DFT results

LAK on r2SCAN geometries run on amorphous phase of In-Ga-Zn-O with 1:4:1 cation stoichiometry, Ga atom (bonded to 6 O; 3.98 Å from the defect) at an O vacancy (charge +2; the missing O was bonded to 3 Ga; nearest metals Ga at 2.4 Å, Ga at 2.8 Å, Ga at 2.9 Å, Ga at 3.2 Å and Ga at 3.3 Å) (remark: such values missed their lab check; a learned potential made the glass; includes a lasting rearrangement of the glass) finished: NQCC C_Q for Ga-71 = -21.9 MHz
LAK on r2SCAN geometries run on Ga-Zn-O in the amorphous phase (Ga:Zn at. ratio 5:1), Ga atom (bonded to 4 O; 3.90 Å from the defect) at interstitial H (charge -1; as H on metal; nearest metals Ga at 1.7 Å, Ga at 1.8 Å, Ga at 2.8 Å, Ga at 3.0 Å and Ga at 3.6 Å) (remark: such values missed their lab check; a learned potential made the glass; usually not the lowest form at this charge; includes a lasting rearrangement of the glass) finished: NQCC C_Q for Ga-71 = 25.8 MHz
DFT-r2SCAN run on amorphous In-Ga-Zn oxide (In:Ga:Zn = 2:3:1), Ga atom (bonded to 4 O at 1.83 to 1.93 Å) (the higher in coupling of 2 such), defect-free, quenched sample 4 (remark: such values missed their lab check; a learned potential made the glass) finished: NQCC C_Q for Ga-71 = 17.0 MHz, η (EFG) = 0.60
DFT-r2SCAN run on In-Ga-O in the amorphous phase (In:Ga at. ratio 1:1), Ga atom (bonded to 4 O; 3.30 Å from the defect) at interstitial H (charge -1; as a hydroxyl; nearest metals In at 2.4 Å, Ga at 2.6 Å, In at 2.8 Å, Ga at 3.1 Å and Ga at 3.3 Å) (remark: such values missed their lab check; a learned potential made the glass; metals trap two of the electrons, and in HSE06 such forms are almost never as stable as charge +1) finished: NQCC C_Q for Ga-71 = 21.3 MHz, η (EFG) = 0.46
HSE06 on r2SCAN geometries run on In-Ga-O in the amorphous phase (In:Ga at. ratio 1:5), Ga atom (bonded to 5 O; to 4 O without the defect; 3.56 Å from the defect) at interstitial H (charge -1; as H on metal; nearest metals Ga at 1.5 Å, In at 2.2 Å, Ga at 2.7 Å, Ga at 3.1 Å and Ga at 3.2 Å) (remark: such values missed their lab check; a learned potential made the glass; usually not the lowest form at this charge) finished: NQCC C_Q for Ga-71 = 11.7 MHz
LAK on r2SCAN geometries run on Ga2O3 (amorphous), Ga atom (bonded to 6 O; 3.47 Å from the defect) at an O vacancy with one H 2.9 Å away (charge -1; as H on metal; the missing O was bonded to 3 Ga; the metals nearest to the vacant site are Ga at 1.3 Å, Ga at 1.6 Å, Ga at 2.6 Å, Ga at 3.5 Å and Ga at 3.5 Å) (remark: such values missed their lab check; a learned potential made the glass; metals trap two of the electrons) finished: NQCC C_Q for Ga-71 = -7.6 MHz
DFT-r2SCAN run on In-Ga-O in the amorphous phase (In:Ga at. ratio 2:1), Ga atom (bonded to 5 O; 3.71 Å from the defect) at interstitial H (charge -1; as H on metal; nearest metals In at 1.8 Å, In at 1.9 Å, In at 2.9 Å, In at 3.0 Å and Ga at 3.7 Å) (remark: such values missed their lab check; a learned potential made the glass; usually not the lowest form at this charge) finished: NQCC C_Q for Ga-71 = 23.9 MHz, η (EFG) = 0.85
HSE06 on r2SCAN geometries run on Ga-Zn-O in the amorphous phase (Ga:Zn at. ratio 2:1), Ga atom (bonded to 4 O; 3.66 Å from the defect) at an O vacancy holding one H (charge -1; as H on metal; the missing O was bonded to 2 Ga and 1 Zn; nearest metals Ga at 1.8 Å, Ga at 1.9 Å, Ga at 3.1 Å, Ga at 3.1 Å and Zn at 3.3 Å) (remark: such values missed their lab check; a learned potential made the glass; metals trap two of the electrons) finished: NQCC C_Q for Ga-71 = -15.1 MHz